Simulation summary

## TiMoN (space group I-4m2)
PET-OMAD-S (machine-learned potential) results
E − E(Imma ordering): 12.07 meV/atom